Calculated properties

Task: estimate the r2SCAN+rVV10 result for trigonal ClI5P3Rh3 (P31m, no. 157) (remark: doubtful: it includes the strain energy of another functional's geometry).
Answer: excess enthalpy over a mechanical mixture of P3m1 RhPCl2 and P3m1 RhPI2 13.69 meV per atom